{"formula": "interstitial O2 molecule in amorphous In-Ga-Zn oxide (In:Ga:Zn = 4:2:3)", "xc": "HSE06 (relaxed in HSE06)", "remark": "a learned potential made the glass; not checked against measurements, and a related check on crystals missed", "standard deviation over sites beside voids of the effective correlation energy U [eV]": 0.16}
{"formula": "an interstitial O2 molecule in amorphous In-Zn oxide (In:Zn = 1:3)", "xc": "DFT-HSE06", "remark": "a learned potential made the glass; not checked against measurements, and a related check on crystals missed", "standard deviation over sites beside voids of the effective correlation energy U [eV]": 0.39}